Q: What does r2SCAN+rVV10 give for ordered Mg₀.₅Zn₀.₅Te in P3m1 (absolute temperature 300 K)?
A: The lattice component of thermal conductivity (κ_l) is 9.1 W m⁻¹ K⁻¹, the isotopically pure lattice thermal conductivity is 9.4 W m⁻¹ K⁻¹, the κ_L at 100 nm grain size is 4.6 W m⁻¹ K⁻¹, the phonon thermal diffusivity is 7.1 mm²/s, the volumetric specific heat at constant volume is 1.28 MJ/(m³ K) and the anharmonic phonon line width in % of frequency (heat-capacity-weighted average) is 0.99.

Task: estimate the r2SCAN+rVV10 result for Ga1 La3 Mn1 Se7 in P6₃.
Answer: lanthanum phonon band centre 102 cm⁻¹, manganese phonon band centre 133 cm⁻¹, gallium phonon band centre 181 cm⁻¹ and selenium phonon band centre 137 cm⁻¹

Q: What does r2SCAN give for Al2AsP in I-42d?
A: The ordinary refractive index is 2.789 and the n_c is 2.788.

Task: estimate the r2SCAN and HSE06 result for Ca4 O9 Ru2 in P2₁/c.
Answer: maximum polar LO phonon wavenumber 775 cm⁻¹

Task: estimate the r2SCAN result for Al3 Rh1 Sc3 Si2 in P6̄2m.
Answer: energy below which phonons contribute half of the electrical resistivity at 77 K 20 meV

Q: What does r2SCAN give for Lu4 O12 Zr3 in P1̄?
A: The rate of change of the top mode's frequency with pressure is 4.0 cm-1/GPa, the Grüneisen parameter of the highest-frequency mode is 0.97, the lowest mode Grüneisen parameter γ_i, excluding modes below 50 cm-1 is -0.6 and the bulk modulus (K) is 174 GPa.

Task: estimate the r2SCAN with spin–orbit coupling result for Mo1 Se2 Te6 W3 in P3m1 (remark: The undoped crystal's own electrons and holes change the coefficient by 10 μV/K or more up to 10¹⁹ per cm³ at 300 K, up to 10¹⁹ at 600 K and up to 10²⁰ at 900 K, and the second set's often at heavier doping and lower temperature too. Those values, of which some even have their sign reversed, hang on the gap, and on giving electrons and holes the same relaxation time. r2SCAN usually makes a gap too narrow. HSE06 gives these bands a gap of 0.30 eV).
Answer: intrinsic Seebeck coefficient along the a axis at 300 K -40 uV/K, intrinsic Seebeck coefficient along the a axis at 600 K -44 uV/K and intrinsic Seebeck coefficient along the a axis at 900 K -50 uV/K

Task: estimate the r2SCAN+U result for O7 Sr1 V3 in Pnma (absolute temperature 600 K).
Answer: median speed of the phonons responsible for heat conduction along the easiest heat-flow direction 2.3 km/s and median τ of heat-carrying phonons along the κ_max direction 2.2 ps